Simulation summary

With r2SCAN+rVV10, we obtain for a free-standing (100) film of 6 cation layers cut from rutile (P42/mnm) TiO2 (2×2 cell, with 5 HF taken up on each face per 54 Å² cell) (remark: not checked against measurements) a mean F–cation distance for F atoms bonded to 1 cation at the surface of 1.85 Å, a mean q$_{Bader}$ of surface F bound to 1 cation of -0.69 e, a mean cation–F bond length for 2-coordinate F at the surface of 2.00 Å, a mean Bader charge q$_{B}$ of μ_2-F at the surface of -0.72 e, a mean cation–O bond length for 2-coordinate O at the surface of 1.85 Å and a mean Bader charge q$_{B}$ of μ_2-O at the surface of -1.08 e.